Simulation summary

MgBe2Se3 (space group Cmc21, No. 36) was studied in r2SCAN, where its heat of formation equals -1.1 eV per atom.